Computed values

surface reaction NbI5* + H* → NbI4* + HI* on the Si-terminated NbSi2(10-12) surface; rev-vdW-DF2 (remark: further bonds break past the saddle); Nb-I distance in the transition state (breaking bond) 3.67 Å; I-H distance in the transition state (forming bond) 1.71 Å; magnitude of the transition state's imaginary frequency (rigid slab) 45 cm-1; net Bader charge on the adsorbate in the transition state -0.49 e; zero-point correction to the forward barrier -0.06 eV